First-principles data

* La₃As₂O₇Br (P4₂/mnm): r2SCAN shifted to the HSE06 gap refractive index in the long-wavelength limit 1.94, high-frequency dielectric constant 3.74, 589 nm refractive index 1.98, long-wavelength birefringence 0.000, double refraction for 589 nm light 0.001, Abbe number Vd 33
* Mo₂VNaO₈ (C2/m): r2SCAN+U shifted to the HSE06 gap refractive index in the long-wavelength limit 2.01, high-frequency dielectric constant 4.05, 589 nm refractive index 2.10, long-wavelength birefringence 0.009, double refraction for 589 nm light 0.056, threshold energy for direct absorption of 1 per micrometer 2.65 eV
* C₆H₁₂N₂O₅S (P1̄): r2SCAN+rVV10 shifted to the HSE06 gap refractive index in the long-wavelength limit 1.68, high-frequency dielectric constant 2.81, 589 nm refractive index 1.70, long-wavelength birefringence 0.207, double refraction for 589 nm light 0.228, Abbe number Vd 37
* LiYMo2O8 (P-1): r2SCAN shifted to the HSE06 gap refractive index in the long-wavelength limit 2.06, high-frequency dielectric constant 4.23, 589 nm refractive index 2.11, long-wavelength birefringence 0.019, double refraction for 589 nm light 0.020, Abbe number Vd 28
* Au₂Cs₃F (Cmcm): r2SCAN shifted to the HSE06 gap refractive index in the long-wavelength limit 2.04, high-frequency dielectric constant 4.16, 589 nm refractive index 2.23, long-wavelength birefringence 0.024, double refraction for 589 nm light 0.073, threshold energy for direct absorption of 1 per micrometer 2.72 eV
* MoLuO₄ (C2/c): r2SCAN+U shifted to the HSE06 gap refractive index in the long-wavelength limit 2.31, high-frequency dielectric constant 5.32, 589 nm refractive index 2.42, long-wavelength birefringence 0.159, double refraction for 589 nm light 0.182, threshold energy for direct absorption of 1 per micrometer 2.25 eV
* PtRb₂Po₂ (Immm): r2SCAN shifted to the HSE06 gap + spin-orbit coupling refractive index in the long-wavelength limit 2.82, high-frequency dielectric constant 7.95, 589 nm refractive index 3.36, long-wavelength birefringence 1.058, double refraction for 589 nm light 2.011, threshold energy for direct absorption of 1 per micrometer 1.51 eV
* Ca2Cu3O5 (Cmmm): r2SCAN shifted to the HSE06 gap refractive index in the long-wavelength limit 2.41, high-frequency dielectric constant 5.79, 589 nm refractive index 2.63, long-wavelength birefringence 0.888, double refraction for 589 nm light 1.202, Abbe number Vd 7.2
* K₄IBr₂Cl (Imma): r2SCAN+rVV10 shifted to the HSE06 gap refractive index in the long-wavelength limit 1.63, high-frequency dielectric constant 2.66, 589 nm refractive index 1.66, long-wavelength birefringence 0.001, double refraction for 589 nm light 0.002, Abbe number Vd 35
* strontium triarsenide (SrAs₃) (C2/m): r2SCAN+rVV10 shifted to the HSE06 gap refractive index in the long-wavelength limit 3.55, high-frequency dielectric constant 12.6, 589 nm refractive index 4.08, long-wavelength birefringence 0.539, double refraction for 589 nm light 0.365, threshold energy for direct absorption of 1 per micrometer 1.03 eV
* TcBi₆O₁₂ (P1̄): r2SCAN shifted to the HSE06 gap refractive index in the long-wavelength limit 2.59, high-frequency dielectric constant 6.69, 589 nm refractive index 2.86, long-wavelength birefringence 0.200, double refraction for 589 nm light 0.409, threshold energy for direct absorption of 1 per micrometer 1.79 eV
* UGeCl₆ (R3̄): r2SCAN+U shifted to the HSE06 gap refractive index in the long-wavelength limit 1.98, high-frequency dielectric constant 3.92, 589 nm refractive index 2.06, long-wavelength birefringence 0.016, double refraction for 589 nm light 0.018, threshold energy for direct absorption of 1 per micrometer 2.77 eV
* Co2P3O10 (P-1): r2SCAN+U shifted to the HSE06 gap refractive index in the long-wavelength limit 1.76, high-frequency dielectric constant 3.11, 589 nm refractive index 1.35, long-wavelength birefringence 0.342, double refraction for 589 nm light 0.318, threshold energy for direct absorption of 1 per micrometer 1.43 eV
* Li2OsBr6 (P-31m): r2SCAN+rVV10 shifted to the HSE06 gap refractive index in the long-wavelength limit 2.26, high-frequency dielectric constant 5.11, 589 nm refractive index 2.25, long-wavelength birefringence 0.111, double refraction for 589 nm light 0.315, threshold energy for direct absorption of 1 per micrometer 1.39 eV
* C₇H₇BrN₂S (P1̄): r2SCAN+rVV10 shifted to the HSE06 gap refractive index in the long-wavelength limit 1.84, high-frequency dielectric constant 3.40, 589 nm refractive index 1.90, long-wavelength birefringence 0.338, double refraction for 589 nm light 0.385, Abbe number Vd 21
* MnRb₂F₅ (P4/mmm): r2SCAN+U shifted to the HSE06 gap refractive index in the long-wavelength limit 1.44, high-frequency dielectric constant 2.07, 589 nm refractive index 1.45, long-wavelength birefringence 0.040, double refraction for 589 nm light 0.042, Abbe number Vd 65